Task: estimate the rev-vdW-DF2 result for adsorbed CCHCO on Pt(111).
Answer: shortest bond from adsorbate C to surface Pt 1.97 Å, longest C-C bond length within the adsorbate 1.51 Å, C-H bond length within the adsorbate 1.10 Å and C-O bond length within the adsorbate 1.20 Å